First-principles data

Q: What does r2SCAN+rVV10 give for the (10-10) surface of KZnSb [P63/mmc] (ending in Zn (out of ZnSb) over Sb (out of ZnSb) and 2 K, from the bulk band edges)?
A: The ionization energy is 3.0 eV.

Q: What does r2SCAN+U give for a (100) slab of tetragonal O4 V1 W1 [I41md] (O termination above VWO2, from the bulk band edges)?
A: The ionization energy is 5.2 eV.